Relaxed structures from a DFT study of the aqueous cleavage of the Ga-O bond of Ga(OH)2(H2O)-OGa(OH)2(H2O) (a cluster model of Ga2O3) by HF2⁻ with NH4⁺; 3 further explicit waters, its parts already together

They can include metastable forms and fragments. Learned potentials proposed many of the starting structures.

An intermediate (2 F, 2 Ga, 19 H, 1 N and 10 O atoms, singlet), relaxed in B3LYP-D4 in a continuum of water:
34
pbc="F F F"
O 2.121 0.897 1.058
Ga 1.054 1.523 -0.323
O 1.479 1.015 -2.051
O 0.847 3.33 0.029
O -0.631 0.653 -0.071
Ga -1.208 -0.376 1.424
O -0.006 0.748 2.641
O -0.259 -1.889 1.935
O 2.134 -1.905 0.759
F -1.51 -2.254 -1.888
F -2.678 0.279 2.3
N 1.142 -1.787 -1.912
O -1.872 0.273 -2.409
O -2.471 -1.507 0.272
O -0.562 3.351 2.351
H 2.313 -0.058 0.938
H 2.358 1.318 -2.32
H -0.098 3.434 1.473
H -0.292 1.708 2.632
H 0.906 0.775 2.223
H -0.706 -2.693 1.634
H 2.727 -2.548 1.175
H 1.268 -1.959 1.257
H -1.134 0.524 -0.925
H 0.115 -2.011 -1.905
H 1.615 -2.347 -2.626
H 1.284 -0.768 -2.105
H 1.555 -1.988 -0.978
H -1.271 0.576 -3.106
H -1.762 -0.714 -2.374
H -3.305 -1.061 0.055
H -2.079 -1.847 -0.618
H -1.499 3.506 2.157
H 0.425 3.802 -0.704
